Simulation summary

Calculations on a nanosheet of WVS2Se2 with revPBE yield a density of states N(E) averaged over approximately EF ± 0.2 eV of 0.413 states/eV per atom, a spin polarization around the Fermi energy of 4.72 % and a max. atomic spin moment ms of 0.380 Bohr magnetons.

Calculations on Mg4VN4 (P-43m, no. 215) (biaxial ε∥ = +2.4%, (110) plane) with DFT-PBEsol yield a density of states N(E) averaged over approximately EF ± 0.2 eV of 0.340 states/eV per atom, a spin polarization around the Fermi energy of 99.61 %, a max. atomic spin moment ms of 0.998 Bohr magnetons, a strain energy per atom of 10.75 meV per atom and an average in-plane stress (σxx + σyy)/2 (tensile > 0) of 5.868 GPa.

Calculations on In2Ga2N3As (P3m1, no. 156) (at 4 gigapascals) with r²SCAN+rVV10 (remark: doubtful: the k-mesh, or the interpolation on it, may be too coarse) yield a density of states N(E) averaged over approximately EF ± 0.2 eV of 0.179 states/eV per atom.

With DFT-PBEsol, we obtain for Na3SbAs2Cl2 (Fmm2, no. 42) a density of states N(E) averaged over approximately EF ± 0.2 eV of 0.376 states/eV per atom.